* wurtzite InSb (P63mc), (11-20) surface, 9.2 Å film: DFT-r2SCAN IP 5.0 eV [expt.: InSb (F-43m): ionisation energy 4.77 eV]
* Fe₃Mn₂(001) (Fmmm), 9.9 Å film: RPBE (remark: doubtful: it includes the strain energy of another functional's geometry) E_surf 2.6 J m-2
* SnSi₃CGe₃ (P1): DFT (LDA) calculated electronic gap between occupied and empty levels 0.000 eV
* WO3 (Cmcm), neutral H interstitial, 32-atom cell: DFT-r2SCAN calculated maximum gap around the Fermi energy 1.490 eV, calculated electronic gap between occupied and empty levels 1.490 eV [expt.: WO3 (P21/c): band gap 2.7 eV (n-type)]
* Zr₂HfCN₂ (I4mm), W at the Hf position (W_{Hf}), 1 in 5: DFT-PBE density of electronic states g(E) within roughly 0.4 eV on either side of the Fermi level 0.253 states/eV per atom
* alpha-PbO2-type GeO2 (Pbcn): DFT-r2SCAN lattice parameter a 4.318 Å, b-axis lattice constant 5.332 Å, lattice parameter c 4.780 Å, density 6.315 g cm⁻³, mean NN distance 1.869 Å, minimum nearest-neighbour distance 1.869 Å [expt.: GeO2 (amorphous): density 3.63 g/cm³ (290 K)]
* Ni₄Mo(110) (I4/m), 8.1 Å film: DFT-PBEsol density of electronic states g(E) within roughly 0.2 eV on either side of the Fermi level 1.312 states/eV per atom
* HfB₂ (hafnium diboride), (11-20) surface slab, about 8 Å thick: DFT-PBEsol density of electronic states g(E) within roughly 0.2 eV on either side of the Fermi level 0.442 states/eV per atom
* Ni₂Ge₃(10-10) (P-3m1), 7.0 Å film: WC density of electronic states g(E) within roughly 0.2 eV on either side of the Fermi level 0.570 states/eV per atom
* V₃TiO₈(001) (Immm), 9.8 Å film: DFT-HSE06 net magnetization 0.2 μB per atom
* HgCd₅Se₂Te₄ (P3m1): DFT-r2SCAN calculated maximum gap around the Fermi energy 0.209 eV, calculated electronic gap between occupied and empty levels 0.209 eV
* Ta₂Se(100) (P4/nmm), 8.4 Å film: MACE-MPA-0 (machine-learned potential) E_surf 1.6 J m-2
* ReMo₂S₅Se (Cm): DFT (LDA) ΔHf -0.9 eV/atom
* rhombohedral bismuth, neutral H interstitial (Hᵢ), 32-atom cell, from the pure elements: DFT (LDA) (remark: doubtful: it includes the strain energy of another functional's geometry) formation energy 0.6 eV
* TiHfSi₂(010) (Pmc2₁), 5.1 Å film: DFT (LDA) density of electronic states g(E) within roughly 0.2 eV on either side of the Fermi level 1.140 states/eV per atom
* NbTi3Si2Ge2 (Pmmm): SCAN density of electronic states g(E) within roughly 0.4 eV on either side of the Fermi level 0.524 states/eV per atom